DFT results

We ran GGA-PBEsol on ThTc₂B₂ (space group Fddd) and found that its theoretical Eg is 0.0 eV.
When GaAs, doped with 10^19.39 cm⁻³ Zn, grown at 900 °C with anion share 0.53 is calculated with r2SCAN, the log10 of the hole concentration in cm⁻³ is 19.39, the log10 of the compensating charge concentration in cm⁻³ is 13.72 and the chemical potential excess over saturation is -0.711 eV.